First-principles data

When the reaction AlCl3(PMe3)* + PMe3(g) → AlCl3(PMe3)2* at a top Al atom (originally bonded to 3 O) on bare amorphous Al₂O₃ surface (periodic surface cell, 1.11 nm² in area) is calculated with rev-vdW-DF2//r²SCAN+rVV10 (remark: not checked against measurements; a state may be metastable; one patch of a glass that a learned potential made), the reaction energy of the ligand's uptake is -0.06 eV.